1. Si dangling bond (backed by two O and one Si) with Al in place of the Si near the interface of SiO2 on Si0.75Ge0.25(110) strained to Si, in the amorphous SiO2, 1.4 Å away from interface 1: HISS (remark: one site in one model; a hybrid's energy for a metal is a doubtful reference; not checked against measurements) passivation reaction energy (negative if exothermic) exchanging atoms with fcc Al and Si (Fermi level at mid-gap of Si0.75Ge0.25) -1.59 eV
2. CCO adsorbed on Mo(321) precovered with 18.9 O per nm², 1.11 nm² cell: RPBE//rev-vdW-DF2 (remark: the same calculation in rev-vdW-DF2 missed its lab check on clean surfaces; the surface itself rearranges; the layer rearranges into a lower form than its reference; an adsorbed state may be short-lived; may include a further rebuilding of the surface) formation energy (gas-phase references: CH4, H2O, H2) 6.06 eV, change in adsorption energy relative to the clean surface (positive = weaker binding) 3.60 eV